Calculations on N adsorbed on the Rh(111) surface with 1.9 preadsorbed EtCp ligands per nm² (periodic surface cell of 1.57 square nanometres) with r2SCAN+rVV10//rev-vdW-DF2 (remark: the same calculation in rev-vdW-DF2 missed its lab check on clean surfaces; the slab's lower magnetic state isn't used; the clean surface's cell may differ in width) yield a change in E_ads with respect to the pristine surface (positive = less strongly bound) of 0.08 eV.
With rev-vdW-DF2, we obtain for a chemisorbed N atom on acac-modified Ru(0001) (ligand density 2.5 nm⁻²) (1.59 nm² cell, acac: acetylacetonate) (remark: this method missed its lab check on clean surfaces; the clean surface's cell may differ in width) a change in E_ads with respect to the pristine surface (positive = less strongly bound) of 0.16 eV.